First-principles data

Formula; Space group; Case; Method; Remark; Total magnetic moment per atom [μB per atom]
AgRhP₂O₈; C2/m; -; BEEF-vdW; -; 0.04
BaY2NiO5; Immm; -; PBEsol; not the ground state; 0.14
CoIr₂Ru₃; P3̄m1; (101̄0) facet, 9.2 Å slab; PBEsol; -; 0.25
Au₁₀VNb; C2/m; -; AM05; "not the ground state; doubtful: the run may have ended in a false, metastable or unconverged electronic or spin state"; 0.23
NpTe; Pm-3m; (110) surface, 10.4 Å film; PBEsol; -; 2.44
RuLiRbF₆; P312; (112̄0) facet, 5.3 Å slab; HSEsol; doubtful: the run may have ended in a false, metastable or unconverged electronic or spin state; 0.22
MnPd2O6; P-31m; -; TASK; -; 0.33
NiLaSrO₄; I4mm; (100) facet, 3.8 Å slab; r²SCAN; -; 0.14
MoCo3; Pmmn; (100) surface, 6.0 Å film; r2SCAN+rVV10; doubtful; 0.68
NiCoIr₂; I4̄m2; (100) facet, 7.2 Å slab; r²SCAN; -; 0.79
Co₂B; I4/mcm; (100) facet, 7.4 Å slab; r²SCAN; -; 0.89
Mn₂PbBr₆; C2/m; free-standing 2D crystal, 2-layer; r2SCAN+rVV10; -; 1.11